1. BaSbO3 (C2/m): PBEsol (remark: doubtful) conduction-band effective mass 0.27 m_0
2. Co3Pt5 (Cmmm, orthorhombic), spin-polarized, FM: r2SCAN (remark: doubtful: the run may have ended in a false, metastable or unconverged electronic or spin state) DOS within ~0.4 eV of EF 0.863 states/eV per atom, near-EF spin polarization -50.80 %
3. Nb2VCr (P4/mmm, tetragonal): HSE06 V/N 15.0 Å3/atom
4. Sr2WO4 (I4/mmm), +1% biaxial strain in the (100) plane: MACE-MPA-0 (machine-learned potential) strain energy Es 1.683 meV atom⁻¹, mean in-plane stress σ∥ (positive = tensile) 1.723 GPa